Computed values

At the PET-OMat-S (machine-learned potential) level, Y2CoNi4Sn3 in P-4m2, #115 shows an elastic constant C44 of 12.54 GPa, a Poisson's ratio (Hill average) of 0.435, a longitudinal speed of sound in a polycrystal of 3.958 km/s, a transverse speed of sound in a polycrystal of 1.345 km/s and an elastic Debye temperature of 173.3 K. At the PET-MAD-S 1.6 (machine-learned potential) level, MgMoIr2 in P4/mmm shows an elastic constant C44 of 139.2 GPa, a Poisson's ratio (Hill average) of 0.271, a longitudinal speed of sound in a polycrystal of 4.404 km/s, a transverse speed of sound in a polycrystal of 2.469 km/s and an elastic Debye temperature of 332.8 K. According to MACE-MPA-0 (machine-learned potential), FeCoGa in P63/mmc has an elastic constant C44 of 24.17 GPa, a Poisson's ratio (Hill average) of 0.358, a longitudinal speed of sound in a polycrystal of 5.407 km/s, a transverse speed of sound in a polycrystal of 2.541 km/s and an elastic Debye temperature of 369.4 K. At the PET-OMat-S (machine-learned potential) level, Pb2CdSeTe2 in I4/mmm shows an elastic constant C44 of 13.24 GPa, a Poisson's ratio (Hill average) of 0.263, a longitudinal speed of sound in a polycrystal of 2.852 km/s, a transverse speed of sound in a polycrystal of 1.617 km/s and an elastic Debye temperature of 167.9 K. At the SevenNet-0 (machine-learned potential) level, WCo2Ni in P4/mmm shows an elastic constant C44 of 114.2 GPa, a Poisson's ratio (Hill average) of 0.349, a longitudinal speed of sound in a polycrystal of 5.472 km/s, a transverse speed of sound in a polycrystal of 2.634 km/s and an elastic Debye temperature of 387.4 K. According to SevenNet-0 (machine-learned potential), SnGeSi10 in P3m1, #156 has an elastic constant C44 of 33.66 GPa, a Poisson's ratio (Hill average) of 0.294, a Vickers hardness (empirical estimate) of 5.512 GPa, a longitudinal speed of sound in a polycrystal of 6.423 km/s, a transverse speed of sound in a polycrystal of 3.472 km/s and an elastic Debye temperature of 414.4 K. According to PET-OMat-S (machine-learned potential), FeCu2Al4 in R-3m, #166 (50% unlike-species pairs, R-3m ordering) has an elastic constant C44 of 41.19 GPa, a highest zone-centre vibration of the computed cell of 361.7 cm⁻¹, an energy relative to the R-3m order with 100% unlike pairs of 60.14 meV/atom, a Poisson's ratio (Hill average) of 0.313, a longitudinal speed of sound in a polycrystal of 5.945 km/s and a transverse speed of sound in a polycrystal of 3.103 km/s. According to r2SCAN meta-GGA, RhSn2 in Fm-3m, #225 has an elastic constant C44 of 32.24 GPa, a Poisson's ratio (Hill average) of 0.364, a longitudinal speed of sound in a polycrystal of 4.243 km/s, a transverse speed of sound in a polycrystal of 1.964 km/s and an elastic Debye temperature of 237.6 K. At the GFN1-xTB (tight binding) level, In7P5As2 in I-4m2, #119 shows an elastic constant C44 of 26.50 GPa, a Poisson's ratio (Hill average) of 0.348, a Vickers hardness (empirical estimate) of 3.216 GPa, a longitudinal speed of sound in a polycrystal of 4.334 km/s, a transverse speed of sound in a polycrystal of 2.091 km/s and an elastic Debye temperature of 233.3 K. At the PET-OMat-S (machine-learned potential) level, Hf2MnIn in P4/mmm, #123 shows an elastic constant C44 of 41.51 GPa, a Poisson's ratio (Hill average) of 0.342, a longitudinal speed of sound in a polycrystal of 3.728 km/s, a transverse speed of sound in a polycrystal of 1.827 km/s and an elastic Debye temperature of 229.3 K. At the PET-OMat-S (machine-learned potential) level, FePd2Au in R-3m shows an elastic constant C44 of 41.29 GPa, a Poisson's ratio (Hill average) of 0.365, a longitudinal speed of sound in a polycrystal of 4.066 km/s, a transverse speed of sound in a polycrystal of 1.876 km/s and an elastic Debye temperature of 253.3 K. According to MACE-MPA-0 (machine-learned potential), Ta2CoAl3 in P6_3/mmc, #194 has an elastic constant C44 of 101.9 GPa, a Poisson's ratio (Hill average) of 0.268, a longitudinal speed of sound in a polycrystal of 5.858 km/s, a transverse speed of sound in a polycrystal of 3.297 km/s and an elastic Debye temperature of 445.4 K. In experiments on HfCo2 (Fd-3m), the Debye temperature is 368 K (from elastic constants). At the DFT (PBEsol) level, cubic Laves phase HfCo2 shows an elastic constant C44 of 119.0 GPa, a largest spin moment on one atom of 0.162 μB, a Poisson's ratio (Hill average) of 0.270, a longitudinal speed of sound in a polycrystal of 5.112 km/s, a transverse speed of sound in a polycrystal of 2.869 km/s and an elastic Debye temperature of 404.9 K. According to PET-OMAD-S+D3(BJ) (machine-learned potential), GaGeS3 in P-31m, #162 has an elastic constant C44 of 2.89 GPa and a Poisson's ratio (Hill average) of 0.316. At the r2SCAN meta-GGA level, Ta4Mo2C3 in P3m1, #156 shows an elastic constant C44 of 133.2 GPa, a Poisson's ratio (Hill average) of 0.265, a longitudinal speed of sound in a polycrystal of 6.025 km/s, a transverse speed of sound in a polycrystal of 3.408 km/s and an elastic Debye temperature of 475.8 K. At the MACE-MPA-0 (machine-learned potential) level, BAl6As6Sb in R3m, #160 shows an elastic constant C44 of 26.30 GPa, a Poisson's ratio (Hill average) of 0.328, a Vickers hardness (empirical estimate) of 4.535 GPa, a longitudinal speed of sound in a polycrystal of 5.521 km/s, a transverse speed of sound in a polycrystal of 2.795 km/s and an elastic Debye temperature of 328.2 K. At the N12 level, RbSnBi in P6_3mc, #186 shows an elastic constant C44 of 10.96 GPa, a Poisson's ratio (Hill average) of 0.256, a longitudinal speed of sound in a polycrystal of 2.418 km/s, a transverse speed of sound in a polycrystal of 1.386 km/s and an elastic Debye temperature of 132.5 K. At the PET-MAD-S 1.6 (machine-learned potential) level, HgInGa4S8 in P-42m, #111 (remark: doubtful: it relaxed to a cell whose proportions differ from the given one's by over 8%) shows an elastic constant C44 of 21.54 GPa, a Poisson's ratio (Hill average) of 0.289, a longitudinal speed of sound in a polycrystal of 4.040 km/s, a transverse speed of sound in a polycrystal of 2.201 km/s and an elastic Debye temperature of 257.6 K. At the optB88-vdW level, CdY in Pm-3m, #221 (in the ZnY lattice) shows an elastic constant C44 of 61.16 GPa and a Poisson's ratio (Hill average) of 0.360. According to PET-MAD-S 1.6 (machine-learned potential), Zn2Hg2SSe3 in P3m1, #156 (in the Cd2Hg2SSe3 lattice) has an elastic constant C44 of 18.71 GPa, a Poisson's ratio (Hill average) of 0.234, a longitudinal speed of sound in a polycrystal of 3.150 km/s, a transverse speed of sound in a polycrystal of 1.857 km/s and an elastic Debye temperature of 200.8 K. According to PET-MAD-S 1.6 (machine-learned potential), TaIr3Ga2 in P4/mmm, #123 (P = 5 GPa) has an elastic constant C44 of 116.9 GPa, a Poisson's ratio (Hill average) of 0.304, a longitudinal speed of sound in a polycrystal of 4.736 km/s, a transverse speed of sound in a polycrystal of 2.512 km/s and an elastic Debye temperature of 344.8 K. At the PET-OMAD-S (machine-learned potential) level, Ba4Sn in I4/m, #87 (remark: doubtful: it relaxed to a cell whose proportions differ from the given one's by over 8%) shows an elastic constant C44 of 9.70 GPa, a Poisson's ratio (Hill average) of 0.230, a longitudinal speed of sound in a polycrystal of 2.079 km/s, a transverse speed of sound in a polycrystal of 1.231 km/s and an elastic Debye temperature of 109.5 K. At the SevenNet-0 (machine-learned potential) level, NbCu3Al2 in P6_3/mmc, #194 shows an elastic constant C44 of 6.06 GPa, a Poisson's ratio (Hill average) of 0.443, a longitudinal speed of sound in a polycrystal of 4.897 km/s, a transverse speed of sound in a polycrystal of 1.561 km/s and an elastic Debye temperature of 220.3 K. At the PET-OMat-S (machine-learned potential) level, SrMn2F6 in P-31m, #162 shows an elastic constant C44 of 33.55 GPa, a Poisson's ratio (Hill average) of 0.327, a longitudinal speed of sound in a polycrystal of 5.019 km/s, a transverse speed of sound in a polycrystal of 2.542 km/s and an elastic Debye temperature of 337.4 K. According to MACE-MPA-0 (machine-learned potential), Al6TeO12 in R-3, #148 has an elastic constant C44 of 138.6 GPa, a Poisson's ratio (Hill average) of 0.289, a longitudinal speed of sound in a polycrystal of 9.009 km/s, a transverse speed of sound in a polycrystal of 4.905 km/s and an elastic Debye temperature of 773.4 K. According to MACE-MPA-0 (machine-learned potential), Sc3Ru2Ga in P4/mmm, #123 has an elastic constant C44 of 54.97 GPa, a Poisson's ratio (Hill average) of 0.269, a longitudinal speed of sound in a polycrystal of 5.386 km/s, a transverse speed of sound in a polycrystal of 3.030 km/s and an elastic Debye temperature of 388.0 K. According to EAM (force field), ZrMo7 in P4/mmm, #123 has an elastic constant C44 of 106.2 GPa, a Poisson's ratio (Hill average) of 0.311, a longitudinal speed of sound in a polycrystal of 6.403 km/s, a transverse speed of sound in a polycrystal of 3.352 km/s and an elastic Debye temperature of 441.5 K. According to PET-OMat-S (machine-learned potential), Ta2CoSi2 in P4/mbm, #127 has an elastic constant C44 of 125.4 GPa, a Poisson's ratio (Hill average) of 0.263, a longitudinal speed of sound in a polycrystal of 5.673 km/s, a transverse speed of sound in a polycrystal of 3.217 km/s and an elastic Debye temperature of 439.6 K. At the PET-OMat-S (machine-learned potential) level, Li2MnCl4 in I-4, #82 shows an elastic constant C44 of 7.80 GPa and a Poisson's ratio (Hill average) of 0.296. At the DFT (PBEsol) level, Cd5HgS5Te in P3m1, #156 shows an elastic constant C44 of 13.01 GPa, a Poisson's ratio (Hill average) of 0.375, a longitudinal speed of sound in a polycrystal of 3.738 km/s, a transverse speed of sound in a polycrystal of 1.673 km/s and an elastic Debye temperature of 188.8 K. According to PET-OMAD-S (machine-learned potential), Mg3RuPd2Sn3 in P-62m, #189 has an elastic constant C44 of 51.00 GPa, a Poisson's ratio (Hill average) of 0.317, a longitudinal speed of sound in a polycrystal of 4.546 km/s, a transverse speed of sound in a polycrystal of 2.356 km/s and an elastic Debye temperature of 299.0 K. At the MACE-MPA-0 (machine-learned potential) level, HfNb5VN7 in I4mm, #107 shows an elastic constant C44 of 60.34 GPa, a Poisson's ratio (Hill average) of 0.348, a longitudinal speed of sound in a polycrystal of 7.022 km/s, a transverse speed of sound in a polycrystal of 3.387 km/s and an elastic Debye temperature of 511.6 K.